DFT results

Q: What does r2SCANh give for Ba6HfZr3O14 (Amm2) (remark: doubtful: it includes the strain energy of another functional's geometry)?
A: The formation energy referenced to the I4/mmm phases of Ba₃Hf₂O₇ and Ba₃Zr₂O₇ is 0.144 meV per atom.